When STaTe(001) surface (space group F-43m, No. 216) (16.0 Å thick film) is calculated with r²SCAN (remark: doubtful: it includes the strain energy of another functional's geometry), the γ_surf is 0.27 J m-2.
When niobium(111) surface (space group Im-3m, No. 229) (6.6 Å thick film) is calculated with optB88-vdW (remark: doubtful: it includes the strain energy of another functional's geometry), the γ_surf is 2.57 J m-2. As measured, Nb (Im-3m) has a mean surface energy of 2.21 J/m² (at melting point, in vacuum, zero creep).
When the (11-20) facet of Pd-Ni compound PdNi (space group R-3m, No. 166) (8.1 Å thick film) is calculated with PBEsol (remark: doubtful: it includes the strain energy of another functional's geometry), the γ_surf is 2.05 J m-2.
When the (001) facet of nickel tin antimonide (Ni3Sn2Sb2) (space group C2/m, No. 12) (5.1 Å thick film) is calculated with PBEsol, the γ_surf is 0.80 J m-2.